{"compound": "bixbyite In2O3", "space_group": "Ia-3", "system": "Cd substitutional on In, charge 0, spin 1/2, on the In site with 6 O at a mean 2.19 Å, about C2 symmetry, nucleus: In with 6 O at 2.13 to 2.24 Å, 2.24 Å from the atom with the most spin, mean of 2 alike", "method": "PBEsol on HSE06 geometries", "remark": "the isotropic part lacks core polarization", "A_iso(¹¹⁵In) [MHz]": -56.4, "¹¹⁵In anisotropic HF coupling A_aniso (A∥ = A_iso + 2A_aniso) [MHz]": 0.26}
{"compound": "zinc-blende InP", "system": "O substitutional on P next to a Si substitutional on In, charge +1, spin 1/2, about Cs symmetry, nucleus: In with 3 P at 2.54 to 2.56 Å, with the most spin, mean of 2 alike", "method": "HSE", "remark": "this charge is never the stable one; the isotropic part lacks core polarization", "A_iso(¹¹⁵In) [MHz]": 916, "¹¹⁵In anisotropic HF coupling A_aniso (A∥ = A_iso + 2A_aniso) [MHz]": 68.2}